Simulation summary

With HISS, we obtain for the Mn₃Ga₂Al₂(1 0 0) surface in C2/m (8.1 Å thick) an electron work function of 4.64 eV. With HSE06, we obtain for a thin (001)-oriented layer of BaNiSi (ca. 8 Å thick, in the ordered crystal's own setting, outermost Si sites occupied by Pb) (remark: doubtful) an electron work function of 4.17 eV. Calculations on the Co₄PtNi₈(0 0 1) surface in C2/m (10.2 Å thick) with PBEsol yield an electron work function of 4.26 eV. With PBEsol, we obtain for the IrNi₃CuAl₅(1 1 0) surface in P4mm (8.2 Å thick) an electron work function of 4.85 eV. With r²SCAN, we obtain for the (110) surface of Mn2Fe3Pd3Ni2 in P4mm (3.8 Å film) (remark: not the ground state) an electron work function of 4.51 eV. With PBEsol, we obtain for the Ti₅NbCo₄(1 1 0) surface in P4/mmm (8.3 Å thick) an electron work function of 4.14 eV. Calculations on the (11-20) surface of Ti2In2N in R-3m (9.4 Å film) with HSE06 yield an electron work function of 3.62 eV. Calculations on the NiAu₄Ag(1 1 0) surface in P4/mmm (8.1 Å thick) with LDA yield an electron work function of 5.13 eV. Calculations on a thin (001)-oriented layer of CaPdIn₂ (~8 Å thick, outermost In replaced by Sn) with PBEsol yield an electron work function of 4.23 eV. Calculations on the Sc₄Ag₂ZnGa(112̄0) surface in R3̄m (9.5 Å thick) with PBEsol yield an electron work function of 3.77 eV. With HSE06, we obtain for the FeCoPt₄Ni₂(1 0 0) surface in I4/mmm (7.6 Å thick) (remark: doubtful) an electron work function of 4.69 eV. With LDA, we obtain for a thin (100)-oriented layer of RhAs (~11 Å thick, outermost As replaced by Sb) an electron work function of 4.73 eV.